Calculated properties

formula	space group	method	result
O6 Os2 Sr1	P-31m, No. 162	r2SCAN linear response, Monte Carlo	Néel temperature by linear response 363 K
Ga1 Mo1 O3	R32, No. 155	r2SCAN+U+rVV10	formation energy -2.05 eV/atom